Calculated properties

Formula	Case	Method	Remark	Shortest Al–O bond length [angstrom]	Longest Al–O bond length [angstrom]	Aluminum–sulfur bond distance to the adsorbate [angstrom]
bare a-Al2O3	surface Al atom (bonded to 3 O, and to S of the adsorbate; level with the adsorbate-free surface's top heavy atom) beside reacted H2S (split into SH (on Al) and H (on O)), coverage 0.90 per nm²	r2SCAN+rVV10	one small patch, and a learned potential made the glass; other products may be lower	1.71	1.83	2.21